DFT results

## aluminum-doped ZrO2 in the polar Pca2_1 phase, Al on 12.5% of cation sites with compensating V_O on 3.12% of O sites, (001) film at +2% biaxial strain, one quasi-random Zr28Al4O62 cell, single domain, axis 1 the long one and 3 along the polarization as counted from fluorite
GGA-PBEsol results
remark: not checked against measurements; the polar phase is strongly distorted; a more distorted form of the stress-free polar phase is lower
elastic constant C11: 191 GPa
elastic constant C22: 322 GPa
elastic constant C33: 298 GPa
elastic constant C23: 113 GPa
elastic constant C13: 64 GPa
elastic constant C12: 73 GPa

## Hf0.25Zr0.75O2:Ti (Pca2₁, Ti on 3.12% of cation sites), stress-free, one quasi-random Zr24Hf7TiO64 cell, single domain, axis 1 the long one and 3 along the polarization as counted from fluorite
HSE results
remark: not checked against measurements
elastic constant C11: 321 GPa
elastic constant C22: 397 GPa
elastic constant C33: 392 GPa
elastic constant C23: 123 GPa
elastic constant C13: 84 GPa
elastic constant C12: 117 GPa